Computed values

- SiCl$_{2}$F/NiSi(111) with mixed Ni/Si termination: optB88-vdW//rev-vdW-DF2 (remark: the same calculation in rev-vdW-DF2 missed its lab check) formation energy referenced to gas-phase HF, SiH$_{4}$, HCl and H$_{2}$ -4.07 eV
- an O vacancy near the interface of amorphous HfO2 on amorphous In3GaZn2O8, 0.1 Å into the amorphous HfO2 from interface 2, at a site bonded to 2 Hf + 1 Zn, Fermi level at the VBM of amorphous In3GaZn2O8, against O2 molecules: r2SCAN (remark: one site in one model; a nearby site is lower; a lower state of another sort isn't counted; a lower structure may be missing; not checked against measurements) formation energy of the +2 charge state -0.31 eV
- adsorbed CH$_{2}$C(C)O on Mo(111): RPBE//rev-vdW-DF2 (remark: the same calculation in rev-vdW-DF2 missed its lab check) formation energy taking CH$_{4}$(g), H$_{2}$O(g) and H$_{2}$(g) as reference states 3.16 eV
- F_O defect in a-In-Ga-O (In/Ga = 1/1), at an O site originally bonded to Ga at 2.02 Å, In at 2.09 Å, In at 2.17 Å, In at 2.33 Å, Fermi level at the conduction band minimum, against ½F2 and ½O2: r2SCAN (remark: a learned potential made the glass; not checked against measurements; one site in one model) energy required to form the defect in charge state +1 -0.64 eV